First-principles data

Formula & Space group & Method & Result \\
\hline
CaAg$_6$Ga$_6$ & Immm & DFT-r2SCAN & average Bader volume of Ca 14.3 Å³; average Bader volume of Ag 19.5 Å³; average Bader volume of Ga 16.7 Å³ \\
NpPuBr$_5$ & P2$_1$/m & r2SCAN+rVV10 & average Bader volume of Np 22.6 Å³; average Bader volume of Pu 22.5 Å³; average Bader volume of Br 33.7 Å³ \\
Tl$_3$MnSn$_2$Se$_6$ & C2/m & r2SCAN+rVV10 & average Bader volume of Tl 29.4 Å³; average Bader volume of Mn 12.6 Å³; average Bader volume of Sn 18.4 Å³; average Bader volume of Se 29.3 Å³ \\
BaGe$_7$N$_{10}$ & Pc & DFT-r2SCAN & average Bader volume of Ba 28.2 Å³; average Bader volume of Ge 8.8 Å³; average Bader volume of N 16.0 Å³ \\